Simulation summary

1. VCl5 (P-1): rev-vdW-DF2 (remark: not checked against measurements; has imaginary modes) heat of formation -1.17 eV/atom